DFT results

SBr2 (space group P21) / rev-vdW-DF2 / energy of formation 0.07 eV/atom
CsMn2SnAs3 (space group Pmm2) / r²SCAN+rVV10 / energy of formation -0.39 eV/atom
monoclinic MnCuCsF₆ (space group C2/c, No. 15) / r²SCAN+U / energy of formation -2.60 eV/atom
cubic Ba₄LiB₃N₆ (space group Im3̄m, No. 229) / r²SCAN / energy of formation -1.17 eV/atom
tetragonal NbBiBa₂O₆ (space group I4/m, No. 87) / r²SCAN / energy of formation -2.69 eV/atom
AlB2-type Ni₂Th, non-spin-polarized / r²SCAN / energy of formation -0.37 eV/atom
monoclinic CrSbTe (space group P2₁/c, No. 14) / r²SCAN+rVV10 / energy of formation -0.25 eV/atom
orthorhombic PbO·2H₂O (space group Cmc2₁, No. 36) / r²SCAN+rVV10 / energy of formation -1.05 eV/atom
LaPd3Pt2 (space group Imm2) / r²SCAN / energy of formation -0.64 eV/atom
trigonal LuLiO₂ (space group P3m1, No. 156) / r²SCAN / energy of formation -3.11 eV/atom
tetragonal Pt₂Li₃H₁₂ (space group P4̄m2, No. 115) / r²SCAN / energy of formation -0.20 eV/atom
trigonal Rh₂FeO₅H (space group P3̄m1, No. 164) / r²SCAN+rVV10 / energy of formation -1.16 eV/atom
orthorhombic AlIrLu (space group Pnma, No. 62) / GGA-PBE / energy of formation -0.96 eV/atom
Au(BF4)F (space group P4/n) / r²SCAN / energy of formation -2.12 eV/atom
KCuCdS2 (space group I-4m2) / r²SCAN / energy of formation -0.79 eV/atom
hexagonal MnK₆S₄ (space group P6₃mc, No. 186) / r²SCAN+rVV10 / energy of formation -1.32 eV/atom
orthorhombic CuNa₂P (space group Cmcm, No. 63) / r²SCAN / energy of formation -0.47 eV/atom
orthorhombic CrCoSr₂O₅ (space group Ima2, No. 46) / r²SCAN+U / energy of formation -2.44 eV/atom
triclinic Zr₂CaLiF₁₁ (space group P1, No. 1) / r²SCAN / energy of formation -3.96 eV/atom
AuIrS2 (space group R-3m) / vdW-DF3-opt2 / energy of formation -0.35 eV/atom
NaGaH3 (space group P21/c) / r²SCAN / energy of formation -0.19 eV/atom
tetragonal MgGe₅As₂ (space group P4̄m2, No. 115) / rev-vdW-DF2 / energy of formation -0.11 eV/atom
tetragonal Ni₂MnTiSb₂ (space group I4̄2d, No. 122) / GGA-PBE / energy of formation -0.38 eV/atom
rhombohedral VCsF₃ (space group R3̄m, No. 166) / HSE / energy of formation -3.10 eV/atom